Simulation summary

Compound & Symmetry & System & Functional & Remark & Result \\
\hline
LiNbO3-type magnesium titanium trioxide & - & As at the Ti position (As_Ti), 1 in 8 & DFT-PBEsol & doubtful: two programs disagree under PBEsol & M_tot per cell 0.481 Bohr magnetons \\
ordered PtSe1.2Te0.8 & P-1, #2 & neutral Pt on the Te site (Pt_Te) (site 1 of 2), 30-atom cell, from the pure elements & r2SCAN+rVV10 & - & defect formation enthalpy ΔH_f 1.33 eV \\
wolfram (W) & Pm-3n, #223 & Si on a lattice site (Si_W) (12-fold site), 1 in 32 & DFT (r2SCAN) & - & cell parameter a 5.038 angstrom; average distance from the impurity site to the 12 nearest atoms 2.786 angstrom; ΔV_atom/V_atom -0.896 % \\
ScAl2B3N6 & Cm, #8 & Sn at the Al position (Sn_Al) (site 2 of 2), 1 in 6 & AM05 & doubtful: it includes the strain energy of another functional's geometry & energy of substitution 5.77 eV \\